Simulation summary

Task: estimate the r2SCAN result for LaGaIrO6 [P-31c, no. 163].
Answer: theoretical direct band gap 0.82 eV and theoretical E_g (with SOC) 0.62 eV

Task: estimate the r2SCAN+rVV10 result for CsCeHgBr6 [P312, no. 149].
Answer: absolute value of the nuclear quadrupole coupling constant of mercury 24.3 MHz and highest nuclear quadrupole resonance frequency of mercury 12.2 MHz

Task: estimate the r2SCAN result for Ta2CrCo3 [R-3m, no. 166].
Answer: shear modulus G 93.2 GPa, Young's modulus 245 GPa and universal anisotropy factor A_U 0.32

Task: estimate the r2SCAN result for Sr2Ag4AuZn3 [P-4m2, no. 115].
Answer: absolute value of the nuclear quadrupole coupling constant of gold 112 MHz and highest nuclear quadrupole resonance frequency of gold 55.9 MHz

Task: estimate the GW (G0W0 from r2SCAN) result for ordered PbZr0.5Ti0.5O3 [R3m, no. 160].
Answer: Z factor at the valence band edge 0.76, Z_CBM 0.75, theoretical E_g (with SOC) 4.12 eV and theoretical direct gap E_g,dir with spin-orbit coupling included 4.12 eV

Task: estimate the HSE06 with spin–orbit coupling result for Sr3In4Pb [Cmcm].
Answer: intrinsic Seebeck coefficient along the c axis at 900 K -25 μV/K

Task: estimate the GW (G0W0 from r2SCAN) result for SrYCuSe3 [Cmcm, no. 63].
Answer: theoretical band gap 2.31 eV

Task: estimate the HSE06 result for a pair made of O-site F and an Al vacancy defect (FO–VAl) in rhombohedral LaAlO3 (remark: a level of F_O–v_Al may be missing).
Answer: pair binding energy (E_F = E_v + E_g/2, energy cost of separating the pair) 1.16 eV and pair binding energy (n-type limit, E_F = E_c, energy cost of separating the pair) 1.16 eV

Q: What does r2SCAN give for ZrRu3B2 [P6/mmm, no. 191]?
A: The main component V_zz of the EFG tensor at Zr is 3.74 ×10²¹ V/m², the EFG asymmetry (Zr) is 0.00, the absolute value of the nuclear quadrupole coupling constant of zirconium is 15.9 MHz, the highest nuclear quadrupole resonance frequency of zirconium is 4.78 MHz, the main component V_zz of the EFG tensor at Ru is -7.05 ×10²¹ V/m² and the EFG asymmetry (Ru) is 0.58.

Task: estimate the r2SCAN result for recoil-free γ-ray resonance absorption by gold-197 in Au2GaBi [R-3m, no. 166].
Answer: quadrupolar splitting for Au 0.12 mm/s, main component V_zz of the EFG tensor at Au 1.10 ×10²¹ V/m² and EFG asymmetry (Au) 0.00

Task: estimate the vdW-DF2 result for cubic Laves phase MgCu2.
Answer: polycrystalline shear modulus G 26.5 GPa, E_iso 71.1 GPa, polycrystalline Poisson's ratio ν 0.339, C11 99.0 GPa, C12 61.3 GPa and C13 61.3 GPa
Measurements on MgCu2 (Fd-3m) find a shear modulus of 36 GPa (Voigt average from measured stiffnesses), a C11 of 123 GPa and a C12 of 71.7 GPa.

Q: What does r2SCAN give for the 197Au Mössbauer spectrum of CaLaAuSi3 [Fmmm]?
A: The quadrupolar splitting for Au is 3.33 mm/s, the main component V_zz of the EFG tensor at Au is 31.3 ×10²¹ V/m² and the EFG asymmetry (Au) is 0.13.